{"formula": "HfTaNbC2", "sg": "Imm2", "case": "-2% (001) biaxial strain", "xc": "r²SCAN", "calculated band-gap energy [eV]": 0.00}